DFT results

| crystal | case | functional | remark | lowest Xe ion impact energy that can deliver the threshold recoil for any residual damage [eV] | threshold electron energy for any lasting knock-on damage [keV] |
|---|---|---|---|---|---|
| MoS2 | molybdenum recoil atom, 2H, bonded to 6 S, 150-atom periodic cell, 0 K, lattice optimised with r2SCAN+rVV10, four-index PKA direction [-0.32 1 -0.68 -0.47], 16° from the closest bond, path 0.7 Å from the S atom lying 2.3 Å ahead | r2SCAN molecular dynamics | not checked against measurements; from the kinematics of one head-on collision with a free atom | 22.1 | 596 |